Simulation summary

Task: estimate the r2SCAN+rVV10 result for AuGaTiS4 [P2_1/c].
Answer: cell volume per atom 21.8 Å³ per atom

Q: What does r2SCAN+rVV10 give for In3Te4Br [C2]?
A: The ΔHf is -0.47 eV per atom.

Task: estimate the r2SCAN meta-GGA result for WOs7 [P-6m2].
Answer: cell volume per atom 14.2 Å³ per atom

Task: estimate the r2SCAN+U result for Li3MnNb3O7 [P3m1].
Answer: magnetisation with non-collinear order allowed 0.00 T and net magnetization per magnetic atom after relaxation of the spin directions 0.00 Bohr magnetons

Q: What does r2SCAN+rVV10 give for Zn2PdIrS5 [Pm]?
A: The cell volume per atom is 18.4 Å³ per atom.

Task: estimate the r2SCAN meta-GGA result for Mn4Co3Ge [P-6m2].
Answer: cell volume per atom 12.8 Å³ per atom

Task: estimate the r2SCAN meta-GGA result for NiAl2SiO6(2-1-16) [R3].
Answer: surface energy σ 1.70 J/m^2

Task: estimate the r2SCAN+rVV10 result for IrV2O7 [P2_1/c].
Answer: cell volume per atom 10.2 Å³ per atom

Q: What does r2SCAN+rVV10 give for ZnPdGa2Te5 [P63/mmc]?
A: The crystallographic density Dx is 5.83 g/cc, the ΔE vs. competing phases is 143 meV atom⁻¹, the E_coh is 3.04 eV per atom and the electronic density of states at the Fermi level N(EF) is 0.25 per eV per atom.

Q: What does PBEsol+DMFT at 600 K with J = 0.32 eV and a fixed double counting, paramagnetic give for VNi2Sn2 [P2_1/c] (j: 0.32, double counting: fixed, bands: pbesol, kelvin: 600)?
A: The PM-state E_gap (DMFT) is 0.0 eV, the DMFT mass renormalization is 1.50, the γ per formula unit (DMFT) is 21.4 mJ/(mol K²), the largest long-lived local moment along one axis in paramagnetic DMFT is 0.66 Bohr magnetons and the largest equal-time local moment ⟨m_z²⟩^(1/2) from dynamical mean-field theory (DMFT) is 1.87 Bohr magnetons.

Task: estimate the HSE06 hybrid DFT result for BeSi2O5 [Pmmn].
Answer: calculated E_gap 7.61 eV

Q: What does r2SCAN meta-GGA give for Co4GaGe3 [R3]?
A: The cell volume per atom is 12.2 Å³ per atom.

Task: estimate the HSE06 hybrid DFT result for LiBiSe2 [P3m1].
Answer: calculated E_gap 1.86 eV

Q: What does r2SCAN meta-GGA give for ZrTa3B6 [Amm2]?
A: The cell volume per atom is 10.3 Å³ per atom.

Q: What does HSE06 hybrid DFT give for Sr2IrO5 [Pna2_1]?
A: The calculated direct band gap is 2.07 eV.

Q: What does AFQMC on cohesion (with the RPA's size correction) give for Be2AlO2N [Cmc2_1]?
A: The AFQMC atomization energy per atom is 5.98 eV per atom and the correlation share of E_coh is 28 %.

Q: What does r2SCAN meta-GGA give for KTiO2 [R-3m]?
A: The shear modulus G is 64 GPa and the elastic modulus is 161 GPa.

Q: What does r2SCAN meta-GGA give for Hf3ZrCrFeAl6 [P3m1]?
A: The shear modulus G is 94 GPa and the elastic modulus is 224 GPa.

Task: estimate the PET-MAD, harmonic, on a structure that the potential relaxed and DFT didn't result for In2Hf2(Se2)(P2Se6)Se4 [P-1].
Answer: frequency of the softest zone-centre optic mode with a machine-learning interatomic potential (negative when imaginary) 18 1/cm, MLIP highest zone-center phonon frequency without the non-analytical correction 463 1/cm, lowest vibrational wavenumber among modes that double the unit cell (machine-learned force field, negative when imaginary) 9 1/cm, wavenumber of the largest imaginary mode from a machine-learned force field (written as negative, 0 if absent) 0 1/cm, maximum phonon frequency (machine-learning potential) 468 1/cm and first moment of the normalised phonon DOS from a machine-learned potential 154 1/cm

Task: estimate the DFT (PBEsol) result for NbMn2C2 [P-3].
Answer: shear modulus G 59 GPa and elastic modulus 163 GPa

Task: estimate the r2SCAN meta-GGA result for LiGe(0001) [R-3m].
Answer: ionization potential 2.67 eV

Task: estimate the r2SCAN+U result for NiCr3O6 [P-1].
Answer: ΔHf -2.03 eV per atom

Task: estimate the r2SCAN meta-GGA result for Ni9Sn [P4/m].
Answer: crystallographic density Dx 9.46 g/cc, ΔE vs. competing phases 54 meV atom⁻¹, E_coh 4.51 eV per atom and electronic density of states at the Fermi level N(EF) 1.30 per eV per atom

Task: estimate the r2SCAN meta-GGA result for Cu3HfO5 [P-1].
Answer: maximum on-site magnetic moment 0.60 Bohr magnetons, magnetization 0.00 T and energy change from FM to the most stable non-FM ordering -42 meV per magnetic atom

Task: estimate the r2SCAN+U result for ScGaTiO5 [P21/c] (no spin).
Answer: calculated E_gap 3.88 eV

Q: What does r2SCAN+rVV10 give for Si3S4 [I-4]?
A: The cell volume per atom is 21.9 Å³ per atom.

Q: What does r2SCAN+rVV10 give for Cu3Sn2O5 [Cmc2_1]?
A: The crystallographic density Dx is 7.25 g/cc, the ΔE vs. competing phases is 112 meV atom⁻¹, the E_coh is 4.58 eV per atom and the electronic density of states at the Fermi level N(EF) is 0.07 per eV per atom.

Q: What does r2SCAN meta-GGA give for GdO2 [C2/m]?
A: The crystallographic density Dx is 7.79 g/cc, the ΔE vs. competing phases is -18 meV atom⁻¹ and the E_coh is 6.36 eV per atom.

Q: What does r2SCAN+U give for HoCoB5O10 [P2_1/c] (remark: 4f moments left out; the magnetic order is undecided)?
A: The maximum on-site magnetic moment is 2.62 Bohr magnetons, the magnetization is 0.23 T and the energy change from FM to the most stable non-FM ordering is 0.0 meV per magnetic atom.

Q: What does r2SCAN meta-GGA give for Ba2Sc2Se5 [C2/c]?
A: The crystallographic density Dx is 4.70 g/cc, the ΔE vs. competing phases is 63 meV atom⁻¹ and the E_coh is 4.87 eV per atom.

Task: estimate the r2SCAN+rVV10 result for BiGeRuO7 [C2].
Answer: cell volume per atom 12.4 Å³ per atom

Task: estimate the r2SCAN meta-GGA result for the (10-14) surface of AgGaAl2 [R-3m].
Answer: surface energy σ 0.61 J/m^2